Computed values

Li$_{3}$Ni$_{7}$O$_{11}$Ti in P1, triclinic / harmonic phonons (r²SCAN, with PBEsol+U's Born charges) / lowest Γ-point optical phonon frequency (r2SCAN, negative if imaginary) 150 cm-1 / r2SCAN maximum zone-center phonon frequency without the nonanalytic correction 642 cm-1 / ω$_{min}$ at cell-doubling q-points (r2SCAN, negative if imaginary) 82 cm-1 / r2SCAN most negative phonon frequency (0 if no imaginary modes) 0 cm-1 / highest r2SCAN phonon frequency 658 cm-1 / mean vibrational frequency from the r²SCAN functional 342 cm-1
Ga$_{3}$O$_{4}$ in C2/m, monoclinic / r²SCAN, harmonic / lowest Γ-point optical phonon frequency (r2SCAN, negative if imaginary) 75 cm-1 / r2SCAN maximum zone-center phonon frequency without the nonanalytic correction 783 cm-1 / ω$_{min}$ at cell-doubling q-points (r2SCAN, negative if imaginary) 35 cm-1 / r2SCAN most negative phonon frequency (0 if no imaginary modes) 0 cm-1 / highest r2SCAN phonon frequency 784 cm-1 / mean vibrational frequency from the r²SCAN functional 378 cm-1
ErIrBe4 in F-43m, cubic, element: Ir / r²SCAN, harmonic / lowest Γ-point optical phonon frequency (r2SCAN, negative if imaginary) 138 cm-1 / r2SCAN maximum zone-center phonon frequency without the nonanalytic correction 613 cm-1 / ω$_{min}$ at cell-doubling q-points (r2SCAN, negative if imaginary) 58 cm-1 / r2SCAN most negative phonon frequency (0 if no imaginary modes) 0 cm-1 / highest r2SCAN phonon frequency 613 cm-1 / mean vibrational frequency from the r²SCAN functional 352 cm-1
GeSi$_{2}$Sn in I$\bar{4}$2d, tetragonal / r²SCAN, harmonic / lowest Γ-point optical phonon frequency (r2SCAN, negative if imaginary) 86 cm-1 / r2SCAN maximum zone-center phonon frequency without the nonanalytic correction 394 cm-1 / ω$_{min}$ at cell-doubling q-points (r2SCAN, negative if imaginary) 67 cm-1 / r2SCAN most negative phonon frequency (0 if no imaginary modes) 0 cm-1 / highest r2SCAN phonon frequency 394 cm-1 / mean vibrational frequency from the r²SCAN functional 239 cm-1
AlCaCu$_{2}$ in P6$_{3}$/mmc, hexagonal, element: Al / r²SCAN, harmonic / lowest Γ-point optical phonon frequency (r2SCAN, negative if imaginary) 54 cm-1 / r2SCAN maximum zone-center phonon frequency without the nonanalytic correction 342 cm-1 / ω$_{min}$ at cell-doubling q-points (r2SCAN, negative if imaginary) 33 cm-1 / r2SCAN most negative phonon frequency (0 if no imaginary modes) 0 cm-1 / highest r2SCAN phonon frequency 352 cm-1 / mean vibrational frequency from the r²SCAN functional 175 cm-1
sodium tin trichloride in R3c, rhombohedral / r²SCAN+rVV10, harmonic / lowest Γ-point optical phonon frequency (r2SCAN, negative if imaginary) 48 cm-1 / r2SCAN maximum zone-center phonon frequency without the nonanalytic correction 253 cm-1 / ω$_{min}$ at cell-doubling q-points (r2SCAN, negative if imaginary) 14 cm-1 / r2SCAN most negative phonon frequency (0 if no imaginary modes) 0 cm-1 / highest r2SCAN phonon frequency 260 cm-1 / mean vibrational frequency from the r²SCAN functional 132 cm-1
Ca2CuZnAl2Sb2O12 in P42/n / harmonic phonons (r²SCAN, with PBEsol+U's Born charges) / lowest Γ-point optical phonon frequency (r2SCAN, negative if imaginary) 107 cm-1 / r2SCAN maximum zone-center phonon frequency without the nonanalytic correction 746 cm-1 / ω$_{min}$ at cell-doubling q-points (r2SCAN, negative if imaginary) 88 cm-1 / r2SCAN most negative phonon frequency (0 if no imaginary modes) 0 cm-1 / highest r2SCAN phonon frequency 775 cm-1 / mean vibrational frequency from the r²SCAN functional 389 cm-1
Au$_{2}$LaSi$_{2}$ in I4/mmm, tetragonal, element: Au / r²SCAN, harmonic / lowest Γ-point optical phonon frequency (r2SCAN, negative if imaginary) 56 cm-1 / r2SCAN maximum zone-center phonon frequency without the nonanalytic correction 406 cm-1 / ω$_{min}$ at cell-doubling q-points (r2SCAN, negative if imaginary) 49 cm-1 / r2SCAN most negative phonon frequency (0 if no imaginary modes) 0 cm-1 / highest r2SCAN phonon frequency 406 cm-1 / mean vibrational frequency from the r²SCAN functional 156 cm-1
Be$_{8}$Ni$_{4}$Si in I4/m, tetragonal / r²SCAN, harmonic / lowest Γ-point optical phonon frequency (r2SCAN, negative if imaginary) 187 cm-1 / r2SCAN maximum zone-center phonon frequency without the nonanalytic correction 601 cm-1 / ω$_{min}$ at cell-doubling q-points (r2SCAN, negative if imaginary) 41 cm-1 / r2SCAN most negative phonon frequency (0 if no imaginary modes) 0 cm-1 / highest r2SCAN phonon frequency 632 cm-1 / mean vibrational frequency from the r²SCAN functional 383 cm-1
alpha-AlF3 in R-3c / r²SCAN, harmonic / lowest Γ-point optical phonon frequency (r2SCAN, negative if imaginary) 119 cm-1 / r2SCAN maximum zone-center phonon frequency without the nonanalytic correction 700 cm-1 / ω$_{min}$ at cell-doubling q-points (r2SCAN, negative if imaginary) 129 cm-1 / r2SCAN most negative phonon frequency (0 if no imaginary modes) 0 cm-1 / highest r2SCAN phonon frequency 805 cm-1 / mean vibrational frequency from the r²SCAN functional 388 cm-1
Ba$_{2}$KOPSrTe in Imm2, orthorhombic, element: Ba / r²SCAN+rVV10, harmonic / lowest Γ-point optical phonon frequency (r2SCAN, negative if imaginary) 41 cm-1 / r2SCAN maximum zone-center phonon frequency without the nonanalytic correction 306 cm-1 / ω$_{min}$ at cell-doubling q-points (r2SCAN, negative if imaginary) 19 cm-1 / r2SCAN most negative phonon frequency (0 if no imaginary modes) 0 cm-1 / highest r2SCAN phonon frequency 432 cm-1 / mean vibrational frequency from the r²SCAN functional 132 cm-1
Li5Ni4GaTi2O12 in C2 / harmonic phonons (r²SCAN, with PBEsol+U's Born charges) / lowest Γ-point optical phonon frequency (r2SCAN, negative if imaginary) 118 cm-1 / r2SCAN maximum zone-center phonon frequency without the nonanalytic correction 712 cm-1 / ω$_{min}$ at cell-doubling q-points (r2SCAN, negative if imaginary) 68 cm-1 / r2SCAN most negative phonon frequency (0 if no imaginary modes) 0 cm-1 / highest r2SCAN phonon frequency 713 cm-1 / mean vibrational frequency from the r²SCAN functional 364 cm-1